Calculated properties

luzonite-type Ga0.75Al0.25As, point defect Pt(Al), atomically ordered alloy by DD-RSH-CAM => d_min(Pt–As), q = +2 2.41 angstrom, off-center distance of the Pt dopant, charge state +2 0.08 angstrom, d_min(Pt–As), q = +1 2.40 angstrom, off-center distance of the Pt dopant, charge state +1 0.24 angstrom, d_min(Pt–As), q = 0 2.40 angstrom, off-center distance of the Pt dopant, charge state 0 0.22 angstrom